Q: What does PBEsol give for the PdPbF₆(112̄0) surface [R3̄m] (d_slab = 7.3 Å)?
A: The electron affinity χ is 6.91 eV.

Q: What does PBEsol give for a (100)-oriented slab of Ba₂CdB₂O₆ (thickness ~8 Å, Ca replacing the outermost Ba atoms)?
A: The electron affinity χ is 2.92 eV.

Task: estimate the GAM result for the Ba₅SSe₄(100) surface [Immm] (d_slab = 6.9 Å).
Answer: electron affinity χ 2.50 eV

Task: estimate the LDA result for the Ca₃STe₂(101̄0) surface [P6₃/mmc] (d_slab = 3.7 Å).
Answer: electron affinity χ 3.31 eV

Q: What does r²SCAN give for a 2D slab of Hf₄ZrS₈Te₂?
A: The electron affinity χ is 4.98 eV.

Task: estimate the HSE06 result for the Li₂TeS₃(001) surface [P2₁/c] (d_slab = 7.7 Å).
Answer: electron affinity χ 4.22 eV

Task: estimate the r²SCAN result for the NaCl-type sodium hydride(001) surface (d_slab = 9.6 Å).
Answer: electron affinity χ 0.64 eV

Task: estimate the HSE06 result for a (010) slab of yttrium niobate (YNbO₄) [P2/c] (d_slab = 16.2 Å).
Answer: electron affinity χ 3.39 eV

Q: What does WC give for the Rb₂RhF₆(112̄0) surface [P3̄m1] (d_slab = 5.9 Å)?
A: The electron affinity χ is 5.37 eV.

Q: What does PBEsol give for the Ca₂ZrSnS₆(010) surface [P2₁/c] (d_slab = 14.0 Å)?
A: The electron affinity χ is 5.17 eV.

Q: What does r²SCAN give for a neutral S vacancy in a sheet of GaSF (48-atom simulation cell) (remark: doubtful)?
A: The electron affinity χ is 4.33 eV.

Q: What does HSE06 give for the Ag₂TeS(100) surface [Cmc2₁] (d_slab = 11.1 Å)?
A: The electron affinity χ is 4.23 eV.